First-principles data

1. reaction MoF₅* + B* → MoF₄* + BF* on the Mo(110) surface: harmonic transition-state theory on r2SCAN+rVV10//rev-vdW-DF2 (remark: the same calculation in rev-vdW-DF2 missed its lab check on barriers; a lower path, on which other bonds change too, may exist) log10(kf/s⁻¹) at 200 °C, per site at unit coverages 0.0, log10(kf/s⁻¹) at 300 °C, per site at unit coverages 2.4, log10(kf/s⁻¹) at 400 °C, per site at unit coverages 4.0, log10(k_rev/s⁻¹) at 300 °C, per site at unit coverages -5.1
2. the reaction RuO(PhEt)* → Ru(PhEt)* + O* on Ru(0001), PhEt: ethylbenzene: harmonic transition-state theory on r2SCAN+rVV10//rev-vdW-DF2 (remark: the same calculation in rev-vdW-DF2 missed its lab check on barriers) lg(k_fwd/s⁻¹) at 200 °C 11.3, lg(k_fwd/s⁻¹) at 300 °C 11.6, lg(k_fwd/s⁻¹) at 400 °C 11.8, log10(k_rev/s⁻¹) at 300 °C, per site at unit coverages 5.7